{"formula": "Pd7Ni5", "case": "(100) film, about 11 Å thick", "xc": "HSE06", "calculated electronic band gap [eV]": 0.00}
{"formula": "ordered Mg₀.₈Zn₀.₂Se(112̄0)", "sg": "R3m, rhombohedral", "case": "8.3 Å film", "xc": "LDA", "calculated electronic band gap [eV]": 2.52}
{"formula": "Hf₃RhAu₂Al₃(101̄0)", "sg": "P6̄2m, hexagonal", "case": "11.5 Å film", "xc": "r2SCAN", "calculated electronic band gap [eV]": 0.00}
{"formula": "Au₂AgAl(110)", "sg": "P4/mmm, tetragonal", "case": "8.7 Å film", "xc": "HISS", "calculated electronic band gap [eV]": 0.00}